First-principles data

[r2SCAN with spin–orbit coupling] sulvanite-type copper vanadium selenide, mobile holes (h⁺) (remark: The undoped crystal's own electrons and holes change the coefficient by 10 μV/K or more up to 10¹⁸ per cm³ at 900 K, and the second set's often at heavier doping and lower temperature too. Those values hang on the gap, and on giving electrons and holes the same relaxation time. r2SCAN usually makes a gap too narrow. HSE06 gives these bands a gap of 1.69 eV): Seebeck coefficient at 300 K and a carrier concentration of 1e+18 cm⁻³ = 552 uV/K, Seebeck coefficient at 300 K and a carrier concentration of 1e+19 cm⁻³ = 356 uV/K, Seebeck coefficient at 300 K and a carrier concentration of 1e+20 cm⁻³ = 181 uV/K, Seebeck coefficient at 300 K and a carrier concentration of 1e+21 cm⁻³ = 65 uV/K